orthorhombic HfTiNiSi$_2$ (space group Pmc2$_1$, no. 26) was studied in MS-B86bl, where its average volume per atom equals 14.7 A^3/atom. Rb2CdSnCl6 (space group R-3) was studied in r2SCAN+rVV10, where its average volume per atom equals 29.7 A^3/atom. Ba2SrZr2PbO9 (space group P-3m1) was studied in SCAN, where its average volume per atom equals 14.9 A^3/atom. Within PET-OMAD-S (machine-learned potential), La4Al3Ga (space group C2/m) is found to have an average volume per atom of 25.0 A^3/atom. orthorhombic Ag$_2$SiTe$_3$ (space group Cmc2$_1$, no. 36) was studied in PBEsol, where its average volume per atom equals 29.4 A^3/atom. Within r2SCAN, tetragonal Y$_4$Co$_4$InGa (space group P4/m, no. 83) (remark: doubtful: it relaxed to a cell whose proportions differ from the given one's by over 8%) is found to have an average volume per atom of 19.9 A^3/atom. Within PET-MAD-S 1.6+D3(BJ) (machine-learned potential), monoclinic Ga$_2$TeS (space group P2/m, no. 10) is found to have an average volume per atom of 25.8 A^3/atom. hexagonal Hf$_6$PtP$_2$ (space group P$\bar{6}$2m, no. 189) was studied in r2SCAN, where its average volume per atom equals 18.6 A^3/atom. monoclinic CsRbAg$_6$Te$_4$ (space group C2/m, no. 12) was studied in r2SCAN, where its average volume per atom equals 38.0 A^3/atom. Within PBEsol, orthorhombic RaAg$_2$SiSe$_4$ (space group I222, no. 23) is found to have an average volume per atom of 26.2 A^3/atom. monoclinic Ge$_3$SiO$_8$ (space group P2/m, no. 10) was studied in r2SCAN, where its average volume per atom equals 8.9 A^3/atom. Within PBEsol, trigonal LaPbSbO$_6$ (space group P312, no. 149) is found to have an average volume per atom of 14.8 A^3/atom. Within PET-OMat-S (machine-learned potential), orthorhombic CuBSTe (space group I2$_1$2$_1$2$_1$, no. 24) is found to have an average volume per atom of 17.8 A^3/atom. Within PBEsol, RbGeVCl6 (space group P312) is found to have an average volume per atom of 29.2 A^3/atom. Within rev-vdW-DF2, monoclinic ZrSnSe$_4$ (space group P2/c, no. 13) is found to have an average volume per atom of 26.1 A^3/atom. tetragonal AlZrTe (space group P4/nmm, no. 129) was studied in PBEsol, where its average volume per atom equals 22.3 A^3/atom. Within SevenNet-0 (machine-learned potential), monoclinic LaY$_2$Ni$_4$Zn$_2$ (space group C2/m, no. 12) is found to have an average volume per atom of 18.4 A^3/atom. rhombohedral RbKCl$_2$F$_{12}$ (space group R$\bar{3}$, no. 148) was studied in PBEsol, where its average volume per atom equals 15.2 A^3/atom. Within r2SCAN, hexagonal YPt$_2$Sn (space group P6$_3$/mmc, no. 194) is found to have an average volume per atom of 20.2 A^3/atom. Within PET-OMAD-S (machine-learned potential), Pb4CdSTe4 (space group R-3m) is found to have an average volume per atom of 30.4 A^3/atom. Within PBEsol, orthorhombic Mg$_5$STe$_4$ (space group Imm2, no. 44) is found to have an average volume per atom of 30.8 A^3/atom. orthorhombic Ca$_2$BiSbO$_7$ (space group Imma, no. 74) was studied in HSE06, where its average volume per atom equals 13.4 A^3/atom. orthorhombic Sr$_2$IrGe (space group Amm2, no. 38) was studied in PBEsol, where its average volume per atom equals 27.2 A^3/atom. Within PBEsol, Li2ZrO3 (space group Cmmm) is found to have an average volume per atom of 10.7 A^3/atom.